First-principles data

Formula; System; Functional; Remark; lg(k_des/s⁻¹) for gaseous product desorption, T = 250 °C; log10 of the reaction probability per surface collision at 250 °C
amorphous SiO₂ with 4.1×10¹⁴ OH/cm²; "reaction CHO2* + H2O → HCOOH + OH* at a full inhibitor layer of HCOOH (bound by HCOOH + OH* → CHO2* + H2O; 4.1 per nm²), A = 1.45 nm², P = 10 Pa"; transition-state theory on r2SCAN+rVV10; "this method missed its lab check on layers' densities and losses; one patch of a glass that a learned potential made; the reference surface relaxed to a lower form; the slab has a lower form"; 12.0; -2.4